First-principles data

Cr1 Sn1 (P213) by PBEsol (remark: not the ground state) -> ρ 8.455 g/cc, mean nearest-neighbour (NN) spacing 2.642 Å, a 5.119 Å, avg. NN distance at the Sn site (13 neighbors) 2.941 Å
ZnS (P63/mmc) by r2SCAN -> ρ 3.442 g/cc, mean nearest-neighbour (NN) spacing 2.240 Å, a 3.864 Å, c-axis length 21.81 Å, average distance from the Zn site to its first coordination shell 2.388 Å; vs measured: ZnS (phase not stated): density 4.08 g/cm³ (CVD material)
Y4Ru4Ga (C2/m) by r2SCAN -> ρ 7.175 g/cc, mean nearest-neighbour (NN) spacing 2.655 Å, a 10.21 Å, lattice constant b 4.306 Å, c-axis length 9.259 Å, β (conventional cell) 109.4 °
Bi3PTe6 (R3m) by r2SCAN+rVV10 -> ρ 7.265 g/cc, mean nearest-neighbour (NN) spacing 3.015 Å, a 4.278 Å, c-axis length 61.59 Å, avg. NN distance at the P site (6 neighbors) 2.896 Å
Fe1 Te4 Ti2 (C2/m) by r2SCAN -> ρ 7.046 g/cc, mean nearest-neighbour (NN) spacing 2.647 Å, a 13.89 Å, lattice constant b 3.846 Å, c-axis length 6.573 Å, β (conventional cell) 117.3 °
V8Re (I4/mmm) by PBEsol -> ρ 8.380 g/cc, mean nearest-neighbour (NN) spacing 2.553 Å, a 8.916 Å, c-axis length 2.960 Å, average distance from the V site to its first coordination shell 2.679 Å
Ni2 Ru3 (R-3m) by r2SCAN -> ρ 11.10 g/cc, mean nearest-neighbour (NN) spacing 2.550 Å, a 2.633 Å, c-axis length 31.43 Å, avg. NN distance at the Ru site (12 neighbors) 2.631 Å
Bi4 Se3 (R-3m) by PBEsol -> ρ 8.596 g/cc, mean nearest-neighbour (NN) spacing 2.954 Å, a 4.264 Å, c-axis length 39.49 Å, average distance from the Se site to its first coordination shell 2.978 Å; vs measured: a = 4.27, c = 39.9 Å (single crystal)
Mo1 Pt2 S6 (C2/m) by rVV10 -> ρ 6.128 g/cc, mean nearest-neighbour (NN) spacing 2.436 Å, a 11.39 Å, lattice constant b 3.515 Å, c-axis length 10.06 Å, β (conventional cell) 114.1 °
Ge1 Rb2 Se4 Zn1 (P4/nbm) by HSE06 -> ρ 4.452 g/cc, mean nearest-neighbour (NN) spacing 2.638 Å, a 8.362 Å, c-axis length 6.667 Å
Al2 Mn1 (P4/mmm) by r2SCAN -> ρ 3.705 g/cc, mean nearest-neighbour (NN) spacing 2.521 Å, a 4.284 Å, c-axis length 2.659 Å, avg. NN distance at the Al site (6 neighbors) 2.567 Å
Co1 Mo3 Ni2 Si3 (P3m1) by r2SCAN -> ρ 7.148 g/cc, mean nearest-neighbour (NN) spacing 2.354 Å, a 3.804 Å, c-axis length 10.17 Å, average distance from the Mo site to its first coordination shell 2.592 Å
TaNi4Al3 (P4/mmm) by r2SCAN -> ρ 8.385 g/cc, mean nearest-neighbour (NN) spacing 2.490 Å, a 2.829 Å, c-axis length 12.29 Å, avg. NN distance at the Ni site (14 neighbors) 2.690 Å
ordered In0.5Ga0.5P (R3m) by r2SCAN -> ρ 4.468 g/cc, mean nearest-neighbour (NN) spacing 2.420 Å, a 4.010 Å, c-axis length 78.95 Å, avg. NN distance at the P site (4 neighbors) 2.461 Å
As4 Hf1 Pt4 Zr2 (I-42m) by HSE06 -> ρ 10.63 g/cc, mean nearest-neighbour (NN) spacing 2.614 Å, a 6.121 Å, c-axis length 12.02 Å, average distance from the As site to its first coordination shell 2.768 Å
ordered SnSe0.8Te0.2 (I4/mmm) by r2SCAN -> ρ 6.077 g/cc, mean nearest-neighbour (NN) spacing 3.005 Å, a 4.315 Å, c-axis length 30.44 Å, avg. NN distance at the Sn site (6 neighbors) 3.049 Å